Calculated properties

When α-Zn₂BaAs₂ is calculated with r²SCAN, the elastic constant C44 is 33.2 GPa, the elastic constant C55 is 30.6 GPa and the elastic constant C66 is 41.4 GPa.
When Ti2Ta2Zn [Fmmm] is calculated with r²SCAN, the interband ε2 at 0.5 eV is 103, the interband ε2 at 0.75 eV is 62, the interband ε2 at 1 eV is 47, the interband ε2 at 1.25 eV is 29, the interband ε2 at 1.5 eV is 20 and the interband ε2 at 2 eV is 14.
We ran r²SCAN on In₆PdSr [#123] and found that its elastic shear modulus is 20.8 GPa, its modulus of elasticity is 55.3 GPa, its Poisson's coefficient ν is 0.33, its density is 7.06 g/cm3, its bulk modulus B is 53.3 GPa and its elastic anisotropy index Aᵁ is 0.12.
We ran r²SCAN on CuPt₃Rh₂ [#123] and found that its volume is 14.2 Å3/atom.